Calculated properties

formula & symmetry & system & method & calculated minimum direct band gap [eV] \\
\hline
HfSiO4 & I-4m2 & - & HSE06@PBE & 5.839 \\
orthorhombic Si₃Ge₂Sn & Imm2, #44 & +1.2% biaxial strain in the (001) plane & LAK & 0.547 \\
cubic ZnCdGa₄O₈ & F-43m, #216 & - & PW91 & 2.082 \\
weberite-type Y₃TaO₇ & C222₁, #20 & - & PBE & 3.823 \\